| formula | space group | system | functional | remark | result |
|---|---|---|---|---|---|
| (111)-oriented cubic cobalt digermanide surface | Fm$\bar{3}$m, cubic | slab: large | RPBE | - | adsorption energy of H by RPBE -0.09 eV; adsorption energy of S by RPBE -0.43 eV; adsorption energy of H less that of S by RPBE 0.34 eV |
| Li2Pt3P | P4332 | - | RPBE | - | adsorption energy of H by RPBE -0.67 eV |
| Pd4S | P-421c | - | RPBE | - | adsorption energy of H by RPBE -0.38 eV |
| (001)-oriented tetragonal Fe2 Si2 Tm1 surface | I4/mmm, tetragonal | - | RPBE | relaxed again to a c axis 8% shorter than its try's | adsorption energy of H by RPBE -0.20 eV; adsorption energy of CH3 by RPBE 0.48 eV; adsorption energy of H less that of CH3 by RPBE -0.68 eV |
| (11$\bar{2}$0)-oriented trigonal Al2 Co3 Ni1 Si4 surface | P3m1, trigonal | slab: large | RPBE | - | adsorption energy of H by RPBE -0.31 eV; adsorption energy of N by RPBE 0.09 eV; adsorption energy of H less that of N by RPBE -0.40 eV |
| (010)-oriented orthorhombic Co3 Fe2 Ga1 Ni1 Si1 surface | Pmn2$_1$, orthorhombic | - | RPBE | - | adsorption energy of H by RPBE -0.55 eV; adsorption energy of OH by RPBE -0.08 eV; adsorption energy of H less that of OH by RPBE -0.47 eV |
| Mn4Ni6CuGe6 | Im-3m | (111) surface, slab: large | RPBE | - | adsorption energy of H by RPBE -0.39 eV; adsorption energy of CH3 by RPBE 1.02 eV; adsorption energy of H less that of CH3 by RPBE -1.41 eV |
| (021)-oriented orthorhombic Li1 Ni2 O4 Sc1 surface | Cmmm, orthorhombic | - | RPBE | - | adsorption energy of H by RPBE -0.01 eV |
| (001)-oriented monoclinic As4 Hf3 Nb1 Si4 surface | C2/m, monoclinic | slab: large | RPBE | - | adsorption energy of H by RPBE -0.17 eV; adsorption energy of OH by RPBE 0.33 eV; adsorption energy of H less that of OH by RPBE -0.50 eV |
| LiCoAl2 | Fm-3m | (111) surface | RPBE | - | adsorption energy of H by RPBE -0.43 eV |
| (100)-oriented rutile niobium(IV) oxide surface | - | - | RPBE | - | adsorption energy of H by RPBE 0.36 eV |
| (101)-oriented orthorhombic Ba1 La1 N1 O3 Si1 surface | Pnma, orthorhombic | - | RPBE | - | adsorption energy of H by RPBE -0.36 eV |